Computed values

| Formula | Space group | Case | Method | Computed E_gap [eV] | experiment |
|---|---|---|---|---|---|
| Nb₃Te₄ | P6₃/m | under uniaxial strain of -2% in the [1-100] direction | WC | 0.00 | unstrained Nb3Te4 (Nb3Te4 type, P63/m): band gap 0 eV (a metal, no gap) |
| Pb₂SnTiO₆ | P4mm | 12 GPa | DFT (PBE) | 1.73 | - |
| In₂SeS | R3m | - | HSE06 hybrid DFT | 1.23 | - |
| SnGeO4 | Cmmm | - | vdW-DF-cx | 0.25 | - |
| TiSnO4 | Pnc2 | -0.8% uniaxial strain along [010] | DFT (PBEsol) | 2.79 | - |
| YIn₂GaO₆ | R3 | under uniaxial strain of +2% in the [1-100] direction | DFT (PBE) | 1.94 | - |
| ZrO2 | Pca21 | +3% biaxial strain in the (100) plane, other dimensions held | HSE06@PBE | 5.66 | unstrained ZrO2 (phase not stated): band gap 5.8 eV |
| Ga4Se3S | P3m1 | - | rev-vdW-DF2 | 0.82 | - |
| Si₂CGe | P3m1 | 8 GPa | DFT-LDA | 0.00 | - |
| RbCuMnS2 | I-4m2 | -1.5% biaxial strain in the (001) plane | DFT (PBE) | 0.42 | - |
| zinc-blende CdSe | F-43m | - | B3PW91 | 1.67 | band gap 1.7 eV (zincblende, 300 K) |
| Au2PbPSb | Amm2 | +3.6% uniaxial strain along [010] | DFT (PBEsol) | 0.00 | - |